compound, space group, theory, ΔHf [eV atom⁻¹], measured
Ba5PbGe2, "I4/mcm, No. 140", r2SCAN, -0.7, -
Sr3Pb2Mn5O15, "P4/mmm, No. 123", r2SCAN+U, -2.1, -
SrCO3 (strontium carbonate), "R32, No. 155", HSE06, -2.3, SrCO3 (SOL-A): formation enthalpy -291.55 kcal/mol (298 K)
V3NiB3, "Cmcm, No. 63", r2SCAN, -0.7, -
CuAlTe2 (copper aluminum ditelluride), "I-42d, No. 122", r2SCAN, -0.4, -
CsU2Se6, "Immm, No. 71", PBE, -1.1, -
RbKCN2, "P-3m1, No. 164", r2SCAN, -0.5, -
Cs2Ta(O2)F5, P1, r2SCAN+rVV10, -3.0, -